Relaxed structures from a DFT study of interstitial F at the 90° Shockley partial in Si (Fd-3m)

They can include metastable forms and reference structures, such as a clean host or a free molecule. Learned potentials proposed many of the starting structures, and made any amorphous part.

The defect in the dipole's cell (FSi576, charge -1), relaxed in r2SCAN:
577
Lattice="18.8433 -18.9121 -0.0004 21.0148 18.9121 -0.0003 0 0 15.3992" pbc="T T T"
Si 16.448 -13.008 0.034
Si 23.085 -12.988 0.044
Si 18.663 -12.212 0.034
Si 25.256 -12.149 0.043
Si 11.921 -9.876 0.023
Si 18.632 -9.852 -0.002
Si 25.227 -9.814 0.002
Si 7.475 -6.66 0.041
Si 9.706 -5.796 0.04
Si 32.928 6.63 0.026
Si 26.248 9.055 0.002
Si 28.488 9.854 0.021
Si 15.17 12.188 0.018
Si 21.763 12.203 0.023
Si 17.368 12.96 0.002
Si 23.977 12.994 0.037
Si 17.302 15.297 0.014
Si 21.013 -16.153 0.084
Si 16.538 -15.367 0.071
Si 9.699 -3.379 0.062
Si 5.08 -2.749 0.094
Si 38.067 -0.407 0.099
Si 35.849 0.39 0.078
Si 35.341 2.72 0.069
Si 8.646 2.901 0.129
Si 4.344 3.571 0.094
Si 23.887 15.354 0.07
Si 19.464 16.14 0.054
Si 4.758 -0.392 0.244
Si 2.507 0.403 0.163
Si 9.096 0.623 0.524
Si 11.36 0.631 1.428
Si 15.731 -0.4 1.706
Si 13.146 -3.482 1.827
Si 15.443 -2.748 1.831
Si 22.341 -0.389 1.817
Si 28.726 -0.407 1.803
Si 17.988 0.391 1.781
Si 24.575 0.411 1.804
Si 18.271 2.741 1.832
Si 11.773 2.914 1.789
Si 13.986 3.6 1.813
Si 15.261 -12.281 1.948
Si 15.262 -9.892 1.921
Si 21.946 -9.842 1.925
Si 28.525 -9.78 1.879
Si 17.499 -9.088 1.916
Si 10.806 -9.042 1.946
Si 24.142 -9.026 1.921
Si 30.752 -6.764 1.883
Si 17.541 -6.718 1.882
Si 24.164 -6.679 1.892
Si 13.08 -5.865 1.878
Si 19.773 -5.917 1.882
Si 26.369 -5.892 1.878
Si 32.919 -5.899 1.933
Si 19.88 -3.555 1.851
Si 26.446 -3.545 1.863
Si 28.654 -2.787 1.872
Si 22.112 -2.744 1.855
Si 31.661 2.606 1.95
Si 24.928 2.752 1.866
Si 20.506 3.544 1.852
Si 27.225 3.493 1.873
Si 14.049 5.939 1.852
Si 20.622 5.902 1.88
Si 27.311 5.868 1.904
Si 29.575 6.622 1.939
Si 16.254 6.706 1.871
Si 22.855 6.696 1.892
Si 9.688 6.814 1.869
Si 29.599 9.025 1.946
Si 16.279 9.051 1.902
Si 22.896 9.058 1.919
Si 11.912 9.829 1.879
Si 18.481 9.842 1.913
Si 25.127 9.845 1.931
Si 18.454 12.193 1.942
Si 17.698 -16.154 1.993
Si 19.894 -15.354 2.001
Si 19.786 -12.998 1.962
Si 21.983 -12.197 1.962
Si 10.825 -6.634 1.953
Si 6.322 -5.89 1.972
Si 6.255 -3.517 2.007
Si 32.87 -3.536 1.964
Si 35.101 -2.874 1.969
Si 8.474 -2.652 2.023
Si 34.998 -0.545 2.03
F 33.417 -0.149 2.042
Si 30.947 0.32 1.996
Si 5.444 2.771 2.028
Si 34.03 3.345 1.969
Si 7.57 3.669 2.041
Si 34.035 5.771 1.953
Si 7.511 6.001 1.972
Si 25.111 12.215 1.958
Si 20.652 12.99 1.953
Si 20.56 15.344 1.985
Si 22.753 16.145 2.003
Si 1.446 -0.405 2.082
Si 39.06 0.401 2.056
Si 5.825 0.424 2.192
Si 8.099 -0.312 2.382
Si 12.371 -0.306 3.425
Si 14.661 0.404 3.606
Si 12.026 -2.651 3.743
Si 19.05 -0.406 3.722
Si 27.735 0.364 3.735
Si 14.988 2.749 3.731
Si 10.771 3.765 3.74
Si 18.625 -9.859 3.845
Si 25.224 -9.82 3.849
Si 14.155 -9.072 3.84
Si 20.839 -9.06 3.843
Si 27.419 -9.04 3.806
Si 14.19 -6.686 3.806
Si 20.868 -6.703 3.813
Si 27.419 -6.721 3.798
Si 29.636 -6.038 3.79
Si 16.442 -5.916 3.802
Si 23.079 -5.897 3.813
Si 29.64 -3.733 3.777
Si 16.542 -3.551 3.763
Si 23.171 -3.544 3.787
Si 18.8 -2.76 3.774
Si 25.383 -2.753 3.785
Si 25.535 -0.397 3.767
Si 21.294 0.405 3.752
Si 28.283 2.682 3.833
Si 21.583 2.755 3.781
Si 17.21 3.537 3.76
Si 23.84 3.55 3.796
Si 17.317 5.894 3.792
Si 23.955 5.911 3.819
Si 10.777 6.071 3.782
Si 12.996 6.748 3.782
Si 19.534 6.691 3.808
Si 26.208 6.681 3.834
Si 19.573 9.048 3.835
Si 13 9.068 3.803
Si 21.788 9.843 3.848
Si 15.193 9.856 3.822
Si 15.163 12.197 3.849
Si 21.014 -16.155 3.932
Si 16.524 -15.376 3.896
Si 16.437 -13.016 3.873
Si 23.084 -12.991 3.892
Si 18.655 -12.219 3.876
Si 25.255 -12.153 3.891
Si 11.918 -9.88 3.865
Si 7.476 -6.661 3.892
Si 9.707 -5.797 3.889
Si 9.701 -3.379 3.912
Si 5.082 -2.75 3.943
Si 31.76 -2.839 3.924
Si 35.32 2.71 3.892
Si 30.627 3.396 3.914
Si 4.345 3.569 3.942
Si 30.672 5.801 3.892
Si 32.921 6.624 3.875
Si 26.247 9.058 3.856
Si 28.489 9.853 3.874
Si 21.764 12.201 3.876
Si 17.36 12.966 3.883
Si 23.978 12.992 3.888
Si 17.287 15.304 3.931
Si 23.889 15.352 3.922
Si 19.451 16.141 3.919
Si 38.004 -0.411 3.989
Si 2.515 0.403 4.01
Si 35.749 0.371 4.033
Si 8.647 2.901 3.978
Si 4.764 -0.393 4.091
Si 31.137 -0.594 4.244
Si 9.098 0.623 4.374
Si 11.36 0.632 5.277
Si 28.985 -0.633 5.412
Si 15.731 -0.4 5.56
Si 17.988 0.39 5.641
Si 11.771 2.915 5.639
Si 28.518 -9.786 5.729
Si 30.732 -6.771 5.724
Si 17.551 -6.703 5.733
Si 24.152 -6.7 5.74
Si 13.082 -5.866 5.727
Si 19.782 -5.909 5.735
Si 26.356 -5.932 5.724
Si 26.405 -3.6 5.708
Si 13.146 -3.482 5.676
Si 19.886 -3.549 5.707
Si 28.615 -2.921 5.689
Si 15.444 -2.748 5.682
Si 22.118 -2.743 5.715
Si 22.336 -0.388 5.697
Si 24.566 0.416 5.711
Si 18.27 2.74 5.685
Si 24.922 2.758 5.732
Si 20.505 3.544 5.71
Si 13.984 3.601 5.663
Si 14.047 5.94 5.703
Si 20.622 5.902 5.733
Si 16.252 6.71 5.716
Si 22.854 6.696 5.749
Si 9.684 6.809 5.719
Si 16.276 9.056 5.743
Si 11.901 9.824 5.726
Si 17.688 -16.153 5.83
Si 19.886 -15.355 5.842
Si 13.081 -13.038 5.802
Si 19.78 -13.001 5.807
Si 15.308 -12.226 5.796
Si 21.978 -12.203 5.809
Si 15.287 -9.854 5.769
Si 21.94 -9.85 5.773
Si 17.517 -9.066 5.766
Si 10.809 -9.043 5.795
Si 24.134 -9.041 5.77
Si 10.827 -6.635 5.801
Si 32.913 -5.965 5.784
Si 6.323 -5.89 5.822
Si 32.854 -3.632 5.826
Si 34.997 -2.777 5.832
Si 31.93 2.667 5.823
Si 27.214 3.511 5.759
Si 34.166 3.501 5.819
Si 27.308 5.881 5.769
Si 7.508 5.999 5.822
Si 29.572 6.637 5.811
Si 29.598 9.035 5.805
Si 22.896 9.058 5.772
Si 18.482 9.837 5.766
Si 25.128 9.844 5.786
Si 18.457 12.184 5.8
Si 25.112 12.214 5.811
Si 20.651 12.992 5.803
Si 20.563 15.347 5.838
Si 6.257 -3.517 5.857
Si 8.475 -2.652 5.872
Si 1.453 -0.404 5.923
Si 34.603 -0.434 5.933
Si 39.071 0.406 5.898
Si 5.444 2.77 5.877
Si 7.569 3.667 5.89
Si 22.756 16.146 5.851
Si 32.296 0.321 6.049
Si 5.827 0.424 6.04
Si 8.101 -0.312 6.231
Si 12.368 -0.307 7.274
Si 28.07 0.293 7.45
Si 14.655 0.405 7.456
Si 29.644 -6.038 7.648
Si 29.648 -3.734 7.63
Si 16.544 -3.546 7.616
Si 23.2 -3.53 7.64
Si 18.803 -2.757 7.629
Si 12.025 -2.651 7.592
Si 25.422 -2.738 7.632
Si 19.053 -0.403 7.584
Si 25.755 -0.394 7.552
Si 21.299 0.404 7.625
Si 28.386 2.652 7.637
Si 14.985 2.75 7.581
Si 21.585 2.755 7.638
Si 17.205 3.54 7.608
Si 10.77 3.765 7.59
Si 17.313 5.897 7.639
Si 10.775 6.072 7.633
Si 12.993 6.752 7.632
Si 16.455 -12.997 7.726
Si 23.083 -12.99 7.741
Si 18.669 -12.207 7.728
Si 25.254 -12.152 7.741
Si 11.927 -9.863 7.719
Si 18.636 -9.847 7.696
Si 25.224 -9.818 7.7
Si 14.165 -9.059 7.692
Si 20.85 -9.051 7.694
Si 27.42 -9.038 7.66
Si 7.476 -6.657 7.744
Si 14.194 -6.678 7.658
Si 20.882 -6.692 7.664
Si 27.424 -6.717 7.653
Si 16.447 -5.91 7.653
Si 23.097 -5.886 7.664
Si 9.708 -5.797 7.739
Si 30.724 3.378 7.739
Si 23.843 3.549 7.661
Si 30.71 5.792 7.73
Si 23.956 5.91 7.676
Si 32.946 6.65 7.728
Si 19.531 6.691 7.659
Si 26.21 6.68 7.697
Si 19.572 9.046 7.687
Si 12.996 9.074 7.653
Si 26.249 9.058 7.713
Si 15.197 9.839 7.673
Si 21.785 9.846 7.697
Si 28.489 9.859 7.73
Si 15.17 12.172 7.701
Si 21.763 12.204 7.724
Si 17.35 12.992 7.715
Si 23.977 12.996 7.737
Si 17.263 15.343 7.748
Si 21.01 -16.153 7.777
Si 16.556 -15.357 7.753
Si 9.701 -3.379 7.761
Si 31.788 -2.878 7.771
Si 5.083 -2.748 7.792
Si 37.984 -0.4 7.8
Si 35.732 0.395 7.808
Si 35.361 2.748 7.75
Si 8.645 2.902 7.829
Si 4.342 3.57 7.789
Si 23.89 15.355 7.771
Si 19.439 16.152 7.756
Si 4.766 -0.391 7.938
Si 2.518 0.405 7.854
Si 31.365 -0.59 8.103
Si 9.098 0.624 8.224
Si 11.358 0.632 9.128
Si 29.171 -0.581 9.326
Si 15.722 -0.399 9.41
Si 13.145 -3.48 9.527
Si 28.683 -2.866 9.55
Si 15.441 -2.747 9.532
Si 22.434 -0.389 9.521
Si 17.975 0.395 9.489
Si 24.717 0.392 9.519
Si 18.264 2.745 9.534
Si 11.771 2.915 9.49
Si 13.982 3.603 9.514
Si 15.323 -12.213 9.648
Si 15.296 -9.844 9.621
Si 21.951 -9.839 9.624
Si 28.519 -9.785 9.582
Si 17.526 -9.057 9.617
Si 10.813 -9.036 9.647
Si 24.146 -9.026 9.621
Si 30.736 -6.766 9.586
Si 17.56 -6.695 9.583
Si 24.173 -6.68 9.592
Si 32.927 -5.982 9.632
Si 13.082 -5.862 9.578
Si 19.792 -5.901 9.585
Si 26.379 -5.897 9.578
Si 26.458 -3.555 9.563
Si 19.901 -3.542 9.555
Si 22.139 -2.736 9.563
Si 24.973 2.742 9.566
Si 20.499 3.546 9.557
Si 27.28 3.458 9.583
Si 27.336 5.845 9.606
Si 14.045 5.944 9.553
Si 20.619 5.902 9.581
Si 29.592 6.625 9.648
Si 16.252 6.705 9.568
Si 22.849 6.701 9.596
Si 9.684 6.81 9.57
Si 16.279 9.047 9.595
Si 29.606 9.029 9.649
Si 22.894 9.062 9.62
Si 11.901 9.828 9.581
Si 18.478 9.846 9.609
Si 25.124 9.852 9.634
Si 18.45 12.199 9.635
Si 20.648 12.996 9.649
Si 17.704 -16.146 9.685
Si 19.898 -15.349 9.696
Si 13.099 -13.022 9.655
Si 19.79 -12.993 9.659
Si 21.986 -12.194 9.661
Si 10.827 -6.631 9.653
Si 6.322 -5.884 9.671
Si 32.879 -3.657 9.673
Si 6.257 -3.513 9.706
Si 35.013 -2.768 9.674
Si 8.476 -2.651 9.722
Si 39.064 0.409 9.719
Si 31.977 2.656 9.676
Si 5.439 2.771 9.727
Si 34.192 3.52 9.672
Si 7.565 3.668 9.74
Si 7.506 6 9.673
Si 25.111 12.219 9.658
Si 20.555 15.352 9.677
Si 22.75 16.149 9.696
Si 1.447 -0.401 9.759
Si 34.727 -0.407 9.76
Si 32.483 0.328 9.892
Si 5.827 0.425 9.889
Si 8.1 -0.312 10.081
Si 12.364 -0.306 11.126
Si 14.651 0.405 11.306
Si 12.023 -2.651 11.443
Si 19.068 -0.402 11.41
Si 25.824 -0.374 11.44
Si 28.203 0.264 11.437
Si 21.324 0.402 11.429
Si 14.984 2.75 11.431
Si 10.769 3.765 11.44
Si 18.642 -9.842 11.547
Si 14.168 -9.056 11.542
Si 20.856 -9.045 11.545
Si 27.425 -9.026 11.511
Si 14.196 -6.675 11.507
Si 20.89 -6.686 11.514
Si 27.434 -6.703 11.506
Si 29.651 -6.007 11.507
Si 16.449 -5.907 11.502
Si 23.105 -5.876 11.514
Si 29.683 -3.696 11.503
Si 16.547 -3.544 11.463
Si 23.22 -3.52 11.488
Si 18.806 -2.754 11.471
Si 25.443 -2.713 11.485
Si 28.408 2.639 11.508
Si 21.593 2.753 11.472
Si 17.203 3.542 11.461
Si 23.852 3.544 11.481
Si 17.313 5.899 11.493
Si 23.959 5.906 11.511
Si 10.775 6.071 11.483
Si 19.53 6.692 11.505
Si 26.213 6.676 11.52
Si 12.992 6.754 11.485
Si 19.571 9.047 11.529
Si 12.996 9.077 11.508
Si 26.25 9.056 11.549
Si 15.2 9.832 11.525
Si 21.785 9.847 11.545
Si 21.01 -16.151 11.633
Si 16.567 -15.351 11.607
Si 16.463 -12.991 11.579
Si 23.085 -12.986 11.593
Si 18.676 -12.202 11.58
Si 25.256 -12.147 11.592
Si 11.93 -9.86 11.57
Si 25.23 -9.811 11.551
Si 7.474 -6.655 11.589
Si 9.707 -5.796 11.59
Si 9.699 -3.379 11.613
Si 31.834 -2.858 11.598
Si 5.082 -2.748 11.64
Si 38.033 -0.396 11.65
Si 35.376 2.753 11.605
Si 30.738 3.376 11.577
Si 4.342 3.572 11.643
Si 30.72 5.79 11.573
Si 32.953 6.654 11.579
Si 28.488 9.862 11.568
Si 15.177 12.162 11.552
Si 21.763 12.205 11.57
Si 17.355 12.988 11.563
Si 23.976 12.997 11.585
Si 17.271 15.338 11.59
Si 23.889 15.356 11.616
Si 19.447 16.152 11.605
Si 2.515 0.406 11.695
Si 35.808 0.406 11.655
Si 8.644 2.902 11.678
Si 31.449 -0.555 11.802
Si 4.763 -0.39 11.784
Si 9.093 0.623 12.076
Si 11.355 0.632 12.98
Si 15.731 -0.4 13.253
Si 17.989 0.392 13.324
Si 24.641 0.404 13.328
Si 11.77 2.915 13.34
Si 28.52 -9.781 13.432
Si 30.732 -6.752 13.443
Si 17.558 -6.696 13.432
Si 24.175 -6.677 13.443
Si 13.082 -5.864 13.428
Si 19.789 -5.902 13.432
Si 26.381 -5.89 13.43
Si 13.145 -3.481 13.377
Si 19.897 -3.543 13.4
Si 26.463 -3.546 13.413
Si 28.686 -2.85 13.429
Si 15.443 -2.747 13.38
Si 22.133 -2.736 13.404
Si 29.283 -0.579 13.43
Si 22.389 -0.386 13.356
Si 18.272 2.742 13.38
Si 24.945 2.749 13.403
Si 20.508 3.545 13.398
Si 27.237 3.491 13.399
Si 13.982 3.601 13.363
Si 14.046 5.941 13.402
Si 20.622 5.903 13.427
Si 27.318 5.866 13.44
Si 16.251 6.71 13.423
Si 22.855 6.696 13.439
Si 9.685 6.813 13.42
Si 11.899 9.838 13.434
Si 17.696 -16.148 13.546
Si 13.101 -13.021 13.508
Si 19.787 -12.994 13.513
Si 15.323 -12.213 13.5
Si 21.985 -12.194 13.513
Si 15.295 -9.844 13.472
Si 21.95 -9.838 13.475
Si 17.525 -9.058 13.467
Si 10.81 -9.041 13.498
Si 24.146 -9.023 13.472
Si 10.827 -6.634 13.504
Si 32.931 -5.988 13.48
Si 6.321 -5.888 13.521
Si 32.887 -3.669 13.504
Si 35.022 -2.787 13.519
Si 31.981 2.675 13.512
Si 34.196 3.523 13.525
Si 7.508 6.001 13.523
Si 29.575 6.641 13.472
Si 29.599 9.038 13.488
Si 16.277 9.055 13.454
Si 22.896 9.058 13.466
Si 18.483 9.836 13.455
Si 25.127 9.845 13.478
Si 18.46 12.183 13.475
Si 25.11 12.215 13.506
Si 20.653 12.992 13.498
Si 20.566 15.347 13.522
Si 22.758 16.148 13.545
Si 19.892 -15.35 13.553
Si 6.253 -3.516 13.556
Si 8.472 -2.652 13.572
Si 1.468 -0.4 13.613
Si 34.786 -0.426 13.579
Si 32.587 0.371 13.588
Si 39.096 0.411 13.572
Si 5.441 2.771 13.578
Si 7.567 3.668 13.591
Si 5.817 0.423 13.741
Si 8.093 -0.312 13.933
Si 12.37 -0.306 14.973
Si 31.249 -0.595 15.192
Si 27.899 0.333 15.164
Si 14.66 0.404 15.153
Si 16.543 -3.549 15.312
Si 23.194 -3.532 15.336
Si 18.801 -2.758 15.319
Si 12.024 -2.651 15.292
Si 25.411 -2.731 15.33
Si 19.055 -0.405 15.26
Si 25.645 -0.38 15.273
Si 21.301 0.404 15.277
Si 14.988 2.749 15.279
Si 28.312 2.672 15.327
Si 21.587 2.754 15.324
Si 17.209 3.538 15.307
Si 23.846 3.545 15.333
Si 10.771 3.766 15.29
Si 17.317 5.896 15.342
Si 10.777 6.072 15.332
Si 12.995 6.751 15.331
Si 14.158 -9.068 15.392
Si 20.846 -9.053 15.395
Si 27.421 -9.03 15.36
Si 14.191 -6.684 15.358
Si 20.878 -6.695 15.362
Si 27.425 -6.708 15.357
Si 29.639 -6.015 15.374
Si 16.443 -5.914 15.351
Si 23.091 -5.886 15.362
Si 29.655 -3.705 15.371
Si 31.798 -2.854 15.393
Si 30.641 3.407 15.37
Si 30.68 5.807 15.394
Si 23.957 5.907 15.363
Si 19.534 6.692 15.355
Si 26.211 6.676 15.373
Si 19.572 9.049 15.383
Si 13 9.072 15.352
Si 21.787 9.844 15.395
Si 15.196 9.85 15.385
